Computed values

binary-encounter-Bethe (BEB) theory on G0W0 levels//ωB97X-D3(BJ) run on gaseous Fe(CO)3(NCMe), name: (acetonitrile)tricarbonyliron (remark: not checked against measurements) finished: total EI cross section (8 eV) = 0.294 Å², total EI cross section (10 eV) = 1.02 Å², total EI cross section (12 eV) = 1.68 Å², total EI cross section (15 eV) = 2.79 Å², total EI cross section (20 eV) = 6.53 Å², total EI cross section (30 eV) = 12.7 Å²
r2SCAN run on an extra La atom in amorphous Ru37Ta37N26, relaxed from the largest voids, mean over sites (remark: not checked against measurements; a learned potential made the glass) finished: heat of solution relative to bulk La = 0.45 eV
r2SCAN on HSE06 geometries run on h-BN (P63/mmc), O on N's site next to a vacancy of B, at the measured lattice, charge -1, spin 1/2, about C2v symmetry, nucleus: B with 3 N at 1.39 to 1.47 Å, 1.39 Å from the atom with the most spin, mean of 2 alike (remark: in a test radical the isotropic part was over 25% off the all-electron value) finished: isotropic ¹¹B hyperfine coupling constant = -11.5 MHz, A_dip(¹¹B) (A∥ = A_iso + 2A_dip) = 3.28 MHz
RPBE//rev-vdW-DF2 run on reaction NiCp2* → Ni(Cp)* + (Cp)* on Ni/Si-terminated NiSi(111) precovered with 5.2 CH3 per nm², 1.54 nm² cell (remark: a lower path, on which other bonds change too, may exist; DFT didn't follow the whole path; the saddle is mainly another motion than the bond's breaking; the reactant is unbound in this method, so this means little) finished: forward activation barrier from the adsorbed reactant = 2.60 eV
binary-encounter-Bethe (BEB) theory on G0W0 levels//ωB97X-D3(BJ) run on gaseous Te(OiPr)2, name: diisopropoxotellurium (remark: not checked against measurements) finished: total EI cross section (8 eV) = 0.0142 Å², total EI cross section (10 eV) = 0.621 Å², total EI cross section (12 eV) = 1.58 Å², total EI cross section (15 eV) = 4.18 Å², total EI cross section (20 eV) = 9.97 Å², total EI cross section (30 eV) = 18.3 Å²
r2SCAN ΔSCF on r2SCAN+rVV10 geometries run on uncovered (110) face of molybdenum, O atom (bonded to C and Hf, and to Mo of the surface; one of 3 alike) of intact adsorbed Hf(OtBu)4, coverage 0.65 per nm² (remark: not checked against measurements) finished: core-level O 1s binding-energy shift (relative to O bonded to C and Hf in gaseous Hf(OtBu)4, after adding the adsorbate-free surface's work function) = -0.31 eV, initial-state part of the O 1s shift (relative to O bonded to C and Hf in gaseous Hf(OtBu)4, after adding the adsorbate-free surface's work function) = 1.94 eV, final-state (screening) part of the O 1s shift (relative to O bonded to C and Hf in gaseous Hf(OtBu)4, after adding the adsorbate-free surface's work function) = -2.25 eV
LAK with a full core hole on r2SCAN geometries run on a-In-Ga-O (cation ratio In:Ga = 2:1), O atom (of a hydroxyl; neighbours Ga at 1.98 Å (which has 5 O), Ga at 2.10 Å (5 O), In at 2.14 Å (6 O); H at 1.005 Å; 1.01 Å from the defect) at interstitial H (charge +1; as a hydroxyl; nearest metals Ga at 2.5 Å, Ga at 2.6 Å, In at 2.7 Å, In at 2.8 Å and In at 2.9 Å), 1 eV broadening, energy scale calibrated to ZnO's measured peak (remark: not checked against measurements; a learned potential made the glass) finished: O K-edge XAS peak cross-section (1st of 3 peaks) = 0.85 Mb, O K-edge XAS intensity at the top of peak 2 of 3 (as a cross section) = 1.15 Mb, O K-edge absorption cross section at the 3rd of 3 peaks = 1.00 Mb
RPBE run on Mo at the Σ7(321)[-111] symmetric tilt GB in fcc Ir, 1.21 solute atoms per nm² (remark: the same calculation in r2SCAN missed its lab check; the solute's site lies off the boundary plane) finished: ΔE_seg of the lowest-energy segregation site vs. the most stable bulk Ir site (negative = favourable) = -0.01 eV
r2SCAN run on tetragonal niobium phosphide (NbP) (I4_1md), freestanding 1.09-nm-thick (112)-oriented thin film, 10 atomic layers, unlike faces with the top one Nb-terminated, with 3.4 O atoms/nm² adsorbed in an ordered layer on the top face, 300 K, current along [1-10], by projection on atomic spheres finished: proportion of the total ballistic conductance G_bal in the oxygen adlayer = 1.4 %, relative contribution of atomic layer 1 from the top (niobium) to the ballistic conductance = 18.2 %, relative contribution of atomic layer 2 from the top (phosphorus) to the ballistic conductance = 1.5 %, relative contribution of atomic layer 3 from the top (niobium) to the ballistic conductance = 13.6 %, relative contribution of atomic layer 4 from the top (phosphorus) to the ballistic conductance = 0.8 %, relative contribution of atomic layer 5 from the top (niobium) to the ballistic conductance = 10.9 %
DD-PBE0 run on H_i in a-In-W-O (In:W = 5:1), mean over sites (remark: a learned potential made the glass; leaves out levels buried in the valence band, so may be too shallow) finished: Kohn-Sham eigenvalue of the occupied H state minus E_CBM (q = -1) = -3.26 eV
r2SCAN run on amorphous Ga2O3, Ga atom (bonded to 4 O; to 5 O without the defect; 3.41 Å from the defect) at interstitial H (charge -1; as H on metal; nearest metals Ga at 1.6 Å, Ga at 1.9 Å, Ga at 2.9 Å, Ga at 3.0 Å and Ga at 3.4 Å) (remark: not checked against measurements; a learned potential made the glass; usually not the lowest form at this charge; includes a lasting rearrangement of the glass; without the cell's charged background, about 0.2 eV higher per unit of positive charge; with the core hole its sign may differ) finished: initial-state Ga 1s core-level binding energy shift relative to the Ga average in the defect-free film = 0.03 eV, Ga 1s binding energy shift without final-state effects, relative to the same atom in the absence of the defect = 0.20 eV
ωB97X-D3(BJ) run on gas-phase reactant complex of MoO2Cl2 + CH3C(O)OH -> MoO2(CH3C(O)O)Cl + HCl (protolysis), singlet finished: S − ΣS(free reactants) at 298 K, 1 bar = -153.2 J/(mol K), total Hirshfeld charge of the reactant 1 fragment = -0.12 e
r2SCAN molecular dynamics run on tetragonal α-cristobalite SiO2(101) with single silanols (4.9 per square nanometre) and 2.5 added HF per square nanometre, one impact of a neutral 25 eV Ar atom, incident along the normal, aimed at a point 0.1 Å from the highest Si atom, on a line that passes 0.65 Å from F 0.4 Å above the top and 0.10 Å from Si 1.1 Å below the top, slab at 0 K (remark: one trajectory, not a mean) finished: Ar projectile depth at deepest penetration (from the topmost host atom, positive downward) = -0.26 Å, closest approach d_min of the incident particle to any F atom = 1.61 Å, closest approach d_min of the incident particle to any H atom = 2.45 Å, closest approach d_min of the incident particle to any O atom = 2.00 Å, closest approach d_min of the incident particle to any Si atom = 2.27 Å
r2SCAN+rVV10 on rescaled r2SCAN geometries run on cubic nickel disilicide (NiSi2) (Fm-3m), V_Si–H complex, H next to 1 Ni and 1 Si, including the vacancy's formation, H taken from H2 gas, removed Si referred to the pure element (remark: not checked against measurements) finished: E_sol (no ZPE) = 0.79 eV, energy of dissolution (r2SCAN ZPVE included) = 0.84 eV
HSE06 ΔSCF run on amorphous SiO2 capped with amorphous Al2O3, Si atom (bonded to 4 O at 1.60 to 1.64 Å; 3.1 Å from the defect's centre; 4.9 Å into the amorphous SiO2 from the interface) at an O vacancy (charge +2; 3.1 Å into the amorphous SiO2 from the interface) in a stack (remark: atoms' shifts narrowly missed their lab check; one small model of the interface; atoms move off their sites; the frozen core made Si's shifts 12% too large in test molecules; not converged with the cell's size) finished: Si 2p binding energy shift relative to the average inside the defect-free amorphous SiO2 = 1.02 eV
PBEsol run on aminated monoclinic HfO2(001), with 3.8 bridging NH2 and 3.8 bridging OH per nm², band of the scissor of NH2 bonded to two Hf (2 modes per cell) at the reacting site before the step N-H* + MoO2Cl2 → N-MoO2Cl* + HCl, 1.1 nm² cell (remark: not checked against measurements; rough, from few k-points) finished: in-plane IR intensity per cell (x + y) = 3.2 km/mol
HSE06 on r2SCAN+rVV10 geometries run on polar orthorhombic (Pca21) ZrO2 with uncompensated vacancies on 3.12% of the O sites, (001) film at -2% biaxial strain, Zr32O62 cell, uniform polarization reversal through the tetragonal structure finished: computed energy gap (at the transition state) = 1.99 eV
r2SCAN on HSE06 geometries run on 2H-aluminum nitride, O_N–Ge_Al center, charge -1, spin 1/2, about C1 symmetry, nucleus: Al with 1 O at 1.84 Å and 3 N at 1.90 to 1.96 Å, 2.77 Å from the atom with the most spin (remark: this charge is never the stable one; the sign means little, as η is near 1) finished: quadrupole coupling constant CQ(²⁷Al) = -3.33 MHz
B3LYP-D4/C-PCM run on first transition state in the aqueous cleavage of the Si-H bond of Si(GeH3)3-H (a cluster model of SiGe) by OH⁻ with N(CH3)4⁺, 3 further explicit waters, etchant at 1 mol/L, its parts already together, associative path; at this point: Si-O forms finished: internuclear distance of the scissile Si–H bond to the leaving group = 1.481 Å, imag. freq. (abs. value) = 113 cm⁻¹, forming Si–O bond distance = 2.433 Å, attack angle relative to the bond to the leaving group = 75 °
rev-vdW-DF2 run on CH3CHOH(ads) on Ru(0001) at a preadsorbed dmpd coverage of 1.3 nm⁻², 1.59 nm² cell, dmpd: 2,4-dimethylpentadienyl (remark: this method missed its lab check on clean surfaces; the clean surface's cell may differ in width) finished: ΔE_ads relative to the clean surface (positive = weaker adsorption) = 0.13 eV
r2SCAN on r2SCAN+rVV10 geometries run on clean α-Al2O3(0001), Ta atom (bonded to 5 F, and to 3 O of the surface) of intact adsorbed TaF5, coverage 0.73 per nm² (remark: less sure, as electrons probably drifted into a level that the hole pulls down) finished: Ta Bader charge (core-hole state, incl. hole charge) = 2.94 e, gain in QTAIM electron population of the adsorbate due to the core hole (exaggerates the charge transfer) = 0.64
r2SCAN run on amorphous In-Ga-Zn oxide (In:Ga:Zn = 1:3:2), O atom (bonded to 1 In, 1 Ga and 1 Zn; 3.79 Å from the defect) at an O vacancy with one H 2.5 Å away (charge -1; as H on metal; the missing O was bonded to 2 In, 1 Ga and 1 Zn; the metals nearest to the vacant site are In at 1.8 Å, In at 1.9 Å, Ga at 2.3 Å, Zn at 2.5 Å and Zn at 3.7 Å) (remark: not checked against measurements; a learned potential made the glass; metals trap two of the electrons, and in HSE06 such forms are almost never as stable as charge +1; without the cell's charged background, about 0.2 eV higher per unit of positive charge; with the core hole its sign may differ) finished: initial-state O 1s core-level binding energy shift relative to the O average in the defect-free film = -0.08 eV, O 1s binding energy shift without final-state effects, relative to the same atom in the absence of the defect = -0.02 eV
PBEsol ΔSCF on r2SCAN+rVV10 geometries run on TiO2(001) (anatase, hydroxylated, terminal OH at 4.7 nm⁻²), S atom (in SH; bonded to H, and to Ti of the surface; accepting an H bond from O) of the adsorbed product of the step OH* + H2S → SH* + H2O, coverage 0.78 per nm² (remark: not checked against measurements; the real surface's full reconstruction is left out; the product may have lower forms) finished: shift in S 2p3/2 core ionisation energy relative to sulfur attached to 2 H in H2S gas = -2.75 eV
LAK with a full core hole on r2SCAN geometries run on amorphous oxide with a metal composition of In:Ga:Zn = 1:4:1, O atom (neighbours Ga at 1.84 Å (which has 4 O), Ga at 1.84 Å (4 O), Zn at 1.96 Å (5 O)), defect-free, quenched sample 6, rearranged to a lower form, 1 eV broadening, energy scale calibrated to ZnO's measured peak (remark: not checked against measurements; a learned potential made the glass) finished: O K-edge XAS peak cross-section (1st of 2 peaks) = 1.33 Mb, O K-edge XAS intensity at the top of peak 2 of 2 (as a cross section) = 0.43 Mb
r2SCAN+rVV10 run on Hf/C co-substituted wurtzite Al0.67Sc0.33N (8.33% of cation sites Hf, 8.33% of anion sites C), stress-free, one quasi-random Al28Sc16Hf4C4N44 cell, uniform polarization reversal through the layered hexagonal structure finished: volume per cation at the transition state = 22.83 Å3, transition-state c/a ratio = 1.263, computed energy gap (at the transition state) = 0.94 eV
PBEsol ΔSCF on r2SCAN+rVV10 geometries run on uncovered (110) face of tungsten, C atom (bonded to 3 H and N; C-N 1.44 Å; one of 4 alike) of intact adsorbed Sn(NMe2)4, coverage 0.88 per nm² (remark: not checked against measurements; at best metastable, as a reacted form is lower) finished: C 1s BE shift vs. C bonded to 3 H and N in Sn(NMe2)4(g) (WF of adsorbate-free surface added) = -1.00 eV
HSE06 on r2SCAN geometries run on a-In-Ga-O (cation ratio In:Ga = 3:1), O atom (bonded to 2 In and 1 Ga at 1.80 to 2.34 Å), defect-free, quenched sample 5 (remark: such values missed their lab check; a learned potential made the glass; the sign means little, as η is near 1) finished: electric quadrupole coupling constant C_Q of the O-17 nucleus = 3.63 MHz
harmonic transition-state theory on rev-vdW-DF2 run on reaction HI* → H* + I* on Si-terminated Mo3Si(110) precovered with 6.7 I per nm², 1.35 nm² cell (remark: this method missed its lab check on clean surfaces' barriers) finished: log10 of the forward rate constant in s⁻¹ at 200 °C = 8.2, log10 of the forward rate constant in s⁻¹ at 300 °C = 9.0, log10 of the forward rate constant in s⁻¹ at 400 °C = 9.6, base-10 logarithm of the per-site reverse rate constant in s⁻¹ at 300 °C and unit coverages = 8.4
ωB97M-V/SMD//B3LYP-D4 with no outer waters run on the aqueous conversion of [Ce(C2O4)2(H2O)5] (capped square antiprismatic, singlet, ligand bound by 4 carboxyl O) to [Ce(C2O4)2(H2O)4] (square antiprismatic, singlet, ligand bound by 4 carboxyl O), balanced by liquid water; ligand, in any protonation state: oxalate (remark: not checked against measurements) finished: standard free energy change ΔG° at 25 °C = -3.7 kJ/mol
ωB97M-V/SMD//B3LYP-D4 run on reaction Si(NH2)3(NHSi(OH)3) + H2O = Si(NH2)4 + Si(OH)4 (aqueous, as written), undissociated molecules at 1 mol/L in pure water, no explicit solvent (remark: checked against only a few measurements) finished: Gibbs free energy of reaction at 25 °C = -32.6 kJ/mol, ΔE_rxn (electronic) = -9.2 kJ/mol
PBEsol ΔSCF on r2SCAN geometries run on tetragonal hafnium silicate (HfSiO4) (I4_1/amd), Ti_Hf–B_Si center, charge -1, atom: Ti with 8 O at 2.00 to 2.65 Å, part of the defect (remark: such values missed their lab check, which had only other elements) finished: Ti 2p core-level binding energy shift relative to substitutional Ti on the Hf site in charge state 0 = -0.55 eV
DD-r2SCAN run on rock-salt magnesium oxide, point defect Hf_Mg, net spin 0 μB at charge +2 and 1 μB at charge +1 (remark: such values missed their lab check) finished: E_rel (q = +2, from the q = +1 geometry) = 1.37 eV, S (q = +2, from the q = +1 geometry) = 17, effective vibrational quantum ħΩ at charge +2 along the generalized coordinate Q between charge states +2 and +1 = 80 meV, E_rel (q = +1, from the q = +2 geometry) = 1.37 eV, S (q = +1, from the q = +2 geometry) = 17, effective vibrational quantum ħΩ at charge +1 along the generalized coordinate Q between charge states +2 and +1 = 78 meV